Computed values

## MgO (Fm-3m), Cl on O's site, charge +1, atom: Mg with 5 O at 1.94 to 2.12 Å and 1 Cl at 2.32 Å, 2.3 Å from the defect
r2SCAN meta-GGA results
QTAIM atomic charge of Mg in the ground state: 1.66 e
change in Mg Bader charge relative to the perfect crystal: -0.01 e